Calculated properties

We ran r2SCAN+U on Ag$_2$CuF$_6$ (space group P2$_1$/c) and found that its mean atomic volume is 14.7 Å3/atom.

We ran r2SCAN+rVV10 on C19H17BrO2 (space group P-1) and found that its average QTAIM charge of C is 0.08 e, its average QTAIM charge of H is 0.05 e, its average QTAIM charge of O is -1.19 e and its average QTAIM charge of Br is -0.07 e.

We ran DFT (r2SCAN) on Sr$_3$ErRhO$_6$ (space group R$\bar{3}$c) and found that its mean atoms-in-molecules (AIM) basin volume for Sr is 16.1 Å^3, its mean atoms-in-molecules (AIM) basin volume for Er is 13.2 Å^3, its mean atoms-in-molecules (AIM) basin volume for Rh is 11.5 Å^3 and its mean atoms-in-molecules (AIM) basin volume for O is 13.6 Å^3.

When RuBrF$_3$ (space group Cmmm) is calculated with r2SCAN+rVV10, the total magnetic moment per atom is 0.00 μB/atom.